Computed values

| compound | space group | theory | remark | result |
|---|---|---|---|---|
| LiBeP | R-3m | DFT-LDA | - | hole eff. mass (directional harmonic avg.) 0.333 m0 |
| AuZrBeLi | No. 216 | r2SCAN meta-GGA | doubtful | hole eff. mass (directional harmonic avg.) 0.803 m0 |
| PtZnMgO4 | No. 74 | GGA-PBEsol | - | hole eff. mass (directional harmonic avg.) 1.676 m0; G_Hill 61.17 GPa; E_VRH 162.2 GPa; isotropic Poisson ratio (VRH) 0.326; isotropic aggregate VP 5.599 km/s; speed of sound (shear waves, polycrystal) 2.846 km/s |
| BiSbTe2I2 | No. 6 | rVV10 | - | hole eff. mass (directional harmonic avg.) 0.565 m0; G_Hill 12.81 GPa; E_VRH 32.73 GPa; isotropic Poisson ratio (VRH) 0.277 |